DFT results

When the aqueous cleavage of the Si-O bond of SiF3-OGa(OH)2(H2O) (a cluster model of a silicate of Ga) by HF with H3O⁺ (3 further explicit waters, etchant at 1 mol/L, its parts already together, associative path) is calculated with ωB97M-V/SMD//B3LYP-D4 (remark: this method missed its lab check; the metal has fewer neighbors than in many solids, so may react far more easily than its film; the metal may hold too few waters; forms with a further bridge, which can be much lower, were left out), the Δ‡G at 25 °C (greatest increase from the reactants or any preceding local minimum) is 39.5 kJ/mol and the log10 of the Eyring rate constant per bond (s⁻¹) at 25 °C and 1 M preassociated etchant is 5.9.